DFT results

r²SCAN+rVV10 run on pristine TiN(100), S atom (bonded to Ti of the surface) of adsorbed atomic S, adsorption density 0.86 nm⁻² (remark: a bond of the surface opens) finished: r(S_ads–Ti_surf) = 2.14 Å, Δz above the uppermost heavy atom of the adsorbate-free surface = 2.5 Å